{"compound": "Ca₂TaPt₃Ge₄", "space_group": "#115", "method": "r²SCAN", "field gradient Vzz (Ta) [×10²¹ V/m²]": 3.68}
{"compound": "Th2OsAg", "space_group": "P21/m", "method": "r²SCAN", "field gradient Vzz (Os) [×10²¹ V/m²]": -25.1, "field gradient's asymmetry (Os)": 0.28, "quadrupole coupling size (Os) [MHz]": 522, "highest NQR line (Os) [MHz]": 264}
{"compound": "Ba3Au2Al4", "space_group": "C2/m", "method": "r²SCAN", "field gradient Vzz (Au) [×10²¹ V/m²]": -16.3, "field gradient's asymmetry (Au)": 0.75, "quadrupole coupling size (Au) [MHz]": 216, "highest NQR line (Au) [MHz]": 118}
{"compound": "Cs₆Au₂ICl₃", "space_group": "#12", "method": "r2SCAN+rVV10", "field gradient Vzz (Au) [×10²¹ V/m²]": 1.73, "field gradient's asymmetry (Au)": 0.37, "quadrupole coupling size (Au) [MHz]": 22.9, "highest NQR line (Au) [MHz]": 11.7}
{"compound": "Ag₄Au₄Te", "space_group": "#139", "method": "r²SCAN", "field gradient Vzz (Au) [×10²¹ V/m²]": 1.91, "field gradient's asymmetry (Au)": 0.58, "quadrupole coupling size (Au) [MHz]": 25.3, "highest NQR line (Au) [MHz]": 13.3}
{"compound": "Sc3IrCu", "space_group": "Cmcm", "method": "r²SCAN", "field gradient Vzz (Ir) [×10²¹ V/m²]": 0.77, "field gradient's asymmetry (Ir)": 0.45, "quadrupole coupling size (Ir) [MHz]": 15.1, "highest NQR line (Ir) [MHz]": 7.83}
{"compound": "Pt₂HfGe", "space_group": "#63", "method": "r²SCAN", "field gradient Vzz (Pt) [×10²¹ V/m²]": -8.35, "field gradient's asymmetry (Pt)": 1, "field gradient Vzz (Hf) [×10²¹ V/m²]": 9.54, "quadrupole coupling size (Hf) [MHz]": 777, "highest NQR line (Hf) [MHz]": 163}
{"compound": "CaAu2Sb", "space_group": "Pmmm", "method": "r²SCAN", "field gradient Vzz (Au) [×10²¹ V/m²]": 35.9, "field gradient's asymmetry (Au)": 0.37}
{"compound": "NiRhIr", "space_group": "#107", "method": "r²SCAN", "field gradient Vzz (Ir) [×10²¹ V/m²]": 3.72, "field gradient's asymmetry (Ir)": 0.00}
{"compound": "jacutingaite (HgPt₂Se₃)", "method": "r²SCAN", "field gradient Vzz (Hg) [×10²¹ V/m²]": -10.5, "field gradient's asymmetry (Hg)": 0.00, "quadrupole coupling size (Hg) [MHz]": 98.7, "highest NQR line (Hg) [MHz]": 49.3}
{"compound": "La6YGa2", "space_group": "C2/m", "method": "r²SCAN", "field gradient Vzz (Y) [×10²¹ V/m²]": 3.64, "field gradient's asymmetry (Y)": 0.39, "field gradient Vzz (Ga) [×10²¹ V/m²]": 3.19, "field gradient's asymmetry (Ga)": 0.03, "quadrupole coupling size (Ga) [MHz]": 13.2, "highest NQR line (Ga) [MHz]": 6.59}
{"compound": "Rb₂CuHgBr₅", "space_group": "#36", "method": "r2SCAN+rVV10", "field gradient Vzz (Hg) [×10²¹ V/m²]": -16.0, "field gradient's asymmetry (Hg)": 0.40}
{"compound": "Pt₁₃B₂", "space_group": "#2", "method": "r²SCAN", "field gradient Vzz (B) [×10²¹ V/m²]": -0.47}
{"compound": "MgIrGa", "space_group": "#187", "method": "r²SCAN", "field gradient Vzz (Ir) [×10²¹ V/m²]": -9.83, "field gradient's asymmetry (Ir)": 0.00}
{"compound": "Ba₅Au₂Zn₅", "space_group": "#12", "method": "r²SCAN", "field gradient Vzz (Au) [×10²¹ V/m²]": 25.5, "field gradient's asymmetry (Au)": 0.48, "quadrupole coupling size (Au) [MHz]": 338, "highest NQR line (Au) [MHz]": 175}
{"compound": "Mg8NiIr2", "space_group": "C2/m", "method": "r²SCAN", "field gradient Vzz (Ir) [×10²¹ V/m²]": 4.99, "field gradient's asymmetry (Ir)": 0.87}
{"compound": "Cu₂AuBr₈", "space_group": "#12", "method": "r2SCAN+U+rVV10", "field gradient Vzz (Au) [×10²¹ V/m²]": -6.17, "field gradient's asymmetry (Au)": 0.03}
{"compound": "Y₄IrTe", "space_group": "#62", "method": "r²SCAN", "field gradient Vzz (Ir) [×10²¹ V/m²]": 19.9, "field gradient's asymmetry (Ir)": 0.18, "quadrupole coupling size (Ir) [MHz]": 393, "highest NQR line (Ir) [MHz]": 197}
{"compound": "C15 ThIr₂", "method": "r²SCAN", "field gradient Vzz (Ir) [×10²¹ V/m²]": -21.8, "field gradient's asymmetry (Ir)": 0.00, "quadrupole coupling size (Ir) [MHz]": 430, "highest NQR line (Ir) [MHz]": 215}
{"compound": "CaPt2AlSi", "space_group": "I-4m2", "method": "r²SCAN", "field gradient Vzz (Si) [×10²¹ V/m²]": -0.92}
{"compound": "Sc₃Pt₃Zn₂", "space_group": "#193", "method": "r²SCAN", "field gradient Vzz (Pt) [×10²¹ V/m²]": -5.21, "field gradient's asymmetry (Pt)": 0.45}
{"compound": "Os₃Be₁₇", "space_group": "#204", "method": "r²SCAN", "field gradient Vzz (Os) [×10²¹ V/m²]": -15.7, "field gradient's asymmetry (Os)": 0.75, "quadrupole coupling size (Os) [MHz]": 326, "highest NQR line (Os) [MHz]": 178}
{"compound": "Sr3NiAu", "space_group": "C2/m", "method": "r²SCAN", "field gradient Vzz (Au) [×10²¹ V/m²]": -5.75, "field gradient's asymmetry (Au)": 0.26}
{"compound": "RhPt₂B", "space_group": "#59", "method": "r²SCAN", "field gradient Vzz (Pt) [×10²¹ V/m²]": 8.40, "field gradient's asymmetry (Pt)": 0.12}